Simulation summary

| compound | symmetry | system | theory | remark | result |
|---|---|---|---|---|---|
| MgO | Fm-3m | interstitial Zn, charge +2, no free-carrier scattering, 1e20 defects/cm³ | HSE06 (partly with r2SCAN force constants) + T-matrix and Boltzmann transport | the same calculation in r2SCAN missed its lab check on dopants that give free carriers; the defect's scattering is probably a little low | reduction in lattice thermal conductivity at 300 K 43 %; extra thermal resistivity at T = 300 K 14 m K/kW |
| amorphous Si3N4 surface with 4.3 NH2 nm⁻² and 4.3 NH nm⁻² | - | full inhibitor layer of butanoic acid (bound by nPrCOOH + NH2* → C4H7O2* + NH3), 1.16 nm² cell, 4.3 molecules per nm² | r2SCAN+rVV10 | this method missed its lab check on layers' densities and losses; one patch of a glass that a learned potential made; the slab has a lower form | mean ΔEr per molecule -0.67 eV; energy change on re-adsorption of the most loosely bound inhibitor molecule -0.59 eV |
| polar o-ZrO2 with 6.25% of the cations replaced by Ti | - | (001) film at -3% biaxial strain, one quasi-random Zr30Ti2O64 cell, uniform polarization reversal with the polar and spacer layers swapping roles | LDA | the same calculation in r2SCAN+rVV10 missed its lab check; real films switch at far lower fields | intrinsic coercive field for forward switching, from the steepest slope of the energy path 11.5 MV/cm; theoretical intrinsic coercivity from the steepest slope of the polarization-reversal path, backward 11.5 MV/cm |
| gas-phase electron-impact dissociative ionization OsH2 + e⁻ → H⁺ + OsH + 2e⁻ | - | - | CCSD(T)//ωB97X-D3(BJ) | not checked against measurements | thermochemical threshold at 0 K 16.37 eV |
| gaseous ZrCl3(NC4H8) | - | name: trichloro(pyrrolidino)zirconium | ωB97X-D3(BJ) | - | widest Cl–Zr–N angle 108 ° |
| Cu2O(100) with 5.6 bridging OH per nm² (a model of copper's native oxide), carrying the product of O-H* + Ru(PhEt)(Et-chd) → O-Ru(PhEt)(Et-chd·H)* | - | reaction Ru(PhEt)(Et-chd·H)* + H2 → RuH(PhEt)(Et-chd·H)* + H* (with that H on an atom that held the fragment), 1.43 nm² cell, gas at 10 Pa | transition-state theory on HSE06-D3(BJ)//r2SCAN+rVV10 | not checked against measurements; a by-product's leaving isn't counted; a lower path may exist; a product has no bond to the surface, and might desorb; other bonds change too; with estimated vibrations | log10(net TOF / s⁻¹) at 150 °C, without competing reactions -10.6; log10(net TOF / s⁻¹) at 250 °C, without competing reactions -7.8; log10(net TOF / s⁻¹) at 350 °C, without competing reactions -5.9; log10(net TOF / s⁻¹) at 450 °C, without competing reactions -4.5 |
| gas-phase dissociation TMDSO⁺ → CH3SiH(O)CH3 + SiHMe2⁺ | - | parent molecule: 1,1,3,3-tetramethyldisiloxane | ωB97M-V//ωB97X-D3(BJ) | not checked against measurements | ΔE_diss(0 K) 2.96 eV |
| A15 Mo3Sn | Pm-3n | - | RPBE | not checked against measurements | G/A (ballistic) across (001) 0.755 ×10¹⁵ S/m²; G/A (ballistic) across (110) 0.734 ×10¹⁵ S/m²; G/A (ballistic) across (111) 0.734 ×10¹⁵ S/m²; direction-averaged specific Sharvin conductance 0.742 ×10¹⁵ S/m² |
| amorphous InGaZnO4 with 6.9 OH per nm² | - | C atom (bonded to 3 H and C; one of 3 alike) of intact adsorbed InEt3, coverage 0.86 per nm² | r2SCAN ΔSCF on r2SCAN+rVV10 geometries | not checked against measurements; one small patch, and a learned potential made the glass; the surface is metastable, as it has a lower form | core-level C 1s binding-energy shift (relative to C bonded to 3 H and C in gaseous InEt3) -1.05 eV; initial-state part of the C 1s shift (relative to C bonded to 3 H and C in gaseous InEt3) -0.01 eV; final-state (screening) part of the C 1s shift (relative to C bonded to 3 H and C in gaseous InEt3) -1.04 eV |
| gas-phase DEA reaction NClBr + e⁻ → NCl + Br⁻ | - | - | ωB97M-V//ωB97X-D3(BJ) | not checked against measurements | thermochemical threshold at 0 K -1.87 eV |
| the gas-phase dissociative ionization e⁻ + GeH3Ph → GeH3⁺ + Ph + 2 e⁻ | - | - | PBE0-D3(BJ)//ωB97X-D3(BJ) | not checked against measurements | thermochemical threshold at 0 K 11.63 eV |
| isolated Rh adatom on Rh(111) carrying one Cl atom per four surface atoms | - | - | r2SCAN+rVV10 | not checked against measurements; the program warned about an electronic state; the slab's magnetism may be an artefact; the added element's arrangement is assumed | minimum activation energy for surface diffusion by hopping 0.487 eV |